Calculated properties

We ran r2SCAN on half-Heusler ZrNiGe (+1.5% biaxial strain in the (001) plane) and found that its lowest optical phonon at the zone centre (negative if imaginary) is 202.4 cm⁻¹, its mean lattice thermal conductivity at 300 K is 17.77 W/(m K), its lattice thermal conductivity across the c axis at 300 K is 17.30 W/(m K), its lattice thermal conductivity along the c axis at 300 K is 18.73 W/(m K) and its mean lattice thermal conductivity at 300 K with a single isotope of each element is 20.74 W/(m K).

We ran GFN1-xTB (tight binding) on PbTe (P6<sub>3</sub>/mmc) (-2.4% biaxial strain in the (11-20) plane) and found that its lowest optical phonon at the zone centre (negative if imaginary) is 58.25 cm⁻¹.

We ran PBEsol on Y2ScInN4 (P4/mmm) (-1.5% biaxial strain in the (001) plane) and found that its lowest optical phonon at the zone centre (negative if imaginary) is -221.6 cm⁻¹.

We ran HISS on MgZnS<sub>2</sub> (I-42d) and found that its lowest optical phonon at the zone centre (negative if imaginary) is 107.9 cm⁻¹.

When BaCu<sub>2</sub>Ni (R3m) is calculated with PBEsol, the lowest optical phonon at the zone centre (negative if imaginary) is 44.83 cm⁻¹, the resistivity from phonons at 300 K (in the basal plane) is 9.044 μΩ cm, the resistivity from phonons at 300 K (along c) is 43.43 μΩ cm, the electron-phonon coupling constant λ is 0.228 and the electrons' mean free path at 300 K is 10.69 nm.

We ran PBEsol on Sr<sub>2</sub>SeH<sub>2</sub> (P-3m1) and found that its lowest optical phonon at the zone centre (negative if imaginary) is 98.18 cm⁻¹, its mean electronic relative permittivity is 4.522, its long-wavelength refractive index (mean over directions) is 2.127 and its birefringence (extraordinary less ordinary index) is -0.013.

When B<sub>2</sub>PAs (I-42d) (-1.5% uniaxial strain along [110]) is calculated with r2SCAN, the lowest optical phonon at the zone centre (negative if imaginary) is 224.3 cm⁻¹, the mean electronic relative permittivity is 9.112 and the long-wavelength refractive index (mean over directions) is 3.019.

When SrRu2O6 (P-31m) is calculated with GAM, the lowest optical phonon at the zone centre (negative if imaginary) is 115.4 cm⁻¹.